Calculated properties

Within SevenNet-0 (machine-learned potential), Cd substituting for W in WAl12 (Im-3) (1 in 4) is found to have a substitutional energy of 2.88 eV.

Within DFT (r2SCAN), the (100) YbNi2Si2 surface (I4/mmm) (7.8 Å thin film) is found to have a mean nearest-neighbor separation of 2.370 Å, a distance between the top and bottom atomic planes of the slab of 6.102 Å and a separation of the closest pair of atoms of 2.211 Å.